cubic BTO (space group Pm$\bar{3}$m, No. 221), neutral vacancy on the O sublattice, 35-atom cell, chemical potentials of the pure elements
functional: DFT (PBEsol)
formation energy: 5.0 eV

NaLiPt$_{4}$ (space group F$\bar{4}$3m, No. 216), neutral vacancy on the Na sublattice, 24-atom cell, chemical potentials of the pure elements
functional: SCAN
remark: doubtful: it includes the strain energy of another functional's geometry
formation energy: 2.7 eV

calcite-type gallium borate (space group R$\bar{3}$c, No. 167), neutral vacancy on the B sublattice, 40-atom cell, chemical potentials of the pure elements
functional: DFT (PBEsol)
formation energy: 10.6 eV

CrTiHfN$_{3}$ (space group Imm2, No. 44), neutral vacancy on the Cr sublattice, 30-atom cell, chemical potentials of the pure elements
functional: DFT (PBE)
formation energy: 0.0 eV

WMoS$_{3}$Se (space group P3m1, No. 156), neutral S antisite on the Se site, 24-atom cell, chemical potentials of the pure elements
functional: PET-OMAD-S (machine-learned potential)
remark: doubtful: it includes the strain energy of another functional's geometry
formation energy: -0.4 eV

molybdenum mononitride (space group P6$_{3}$/mmc, No. 194), neutral H interstitial defect, 32-atom simulation cell, Mo-rich chemical potentials
functional: vdW-DF-cx
remark: doubtful: it includes the strain energy of another functional's geometry
formation energy: 1.6 eV

HfZrCN (space group R3m), neutral H interstitial, 28-atom cell, from the pure elements
functional: MACE-MPA-0 (machine-learned potential)
formation energy: 1.0 eV

TiSn$_{2}$Se$_{6}$ (space group P$\bar{3}$m1, No. 164), neutral Sn antisite on the Ti site, 36-atom cell, chemical potentials of the pure elements
functional: rev-vdW-DF2
remark: doubtful: it includes the strain energy of another functional's geometry
formation energy: 2.7 eV

Pt$_{2}$AgZn (space group Pmmm, No. 47), neutral H interstitial defect, biaxially strained by +1% in the (100) plane (tetragonal {100}), cell of 32 atoms, relative to the elemental phases
functional: PET-MAD-S 1.6 (machine-learned potential)
formation energy: 0.1 eV

Y$_{3}$SiF$_{5}$ (space group P$\bar{6}$2m, No. 189), neutral vacancy on the F sublattice (3-fold site), 27-atom cell, chemical potentials of the pure elements
functional: DFT (PBE)
remark: doubtful: it includes the strain energy of another functional's geometry
formation energy: 6.2 eV

NiAs-type nickel selenide, neutral Ni antisite on the Se site, 32-atom simulation cell, Ni-rich chemical potentials
functional: DFT-LDA
remark: doubtful: it includes the strain energy of another functional's geometry
formation energy: 1.3 eV

NbTi$_{3}$O$_{8}$ (space group Pmm2, No. 25), neutral vacancy on the O sublattice (site 6 of 6), 24-atom cell, chemical potentials of the pure elements
functional: DFT (PBEsol)
formation energy: 5.4 eV

WMo2Si6 (space group C222), neutral W vacancy, 36-atom cell, from the pure elements
functional: DFT-LDA
remark: doubtful: it includes the strain energy of another functional's geometry
formation energy: 2.7 eV

AlGaN$_{2}$ (space group R$\bar{3}$m, No. 166), neutral Al antisite on the Ga site, 28-atom cell, chemical potentials of the pure elements
functional: r²SCAN+rVV10
remark: doubtful: it includes the strain energy of another functional's geometry
formation energy: -2.4 eV

Mg3ZnO4 (space group Pm-3m), neutral Zn vacancy, 32-atom cell, from the pure elements
functional: DFT-LDA
remark: doubtful: it includes the strain energy of another functional's geometry
formation energy: 4.3 eV

YSc2Al2N5 (space group R3m), neutral Sc vacancy (site 2 of 2), 40-atom cell, from the pure elements
functional: DFT (PBEsol)
formation energy: 9.4 eV